Simulation summary

* ordered MoGe0.125Si1.875 (P4mm): r2SCAN meta-GGA average volume per atom 13.5 Å^3/atom
* ScSe3 (Cmcm): rev-vdW-DF2 magnetization M 0.00 μ_B/atom
* CuGa14TaN16 (Pmm2): r²SCANh average volume per atom 11.5 Å^3/atom
* LiMoO2 (R-3m): r²SCAN+U elastic shear modulus 36 GPa, E 98 GPa